1. monoclinic hafnium oxide, Zr$_{Hf}$-C$_{O}$ associate, defect charge +3, O site with CN = 3, C1 point symmetry: HSE06 at r2SCAN's lattice average C–O bond length over 2 bonds to the defect C 1.386 Å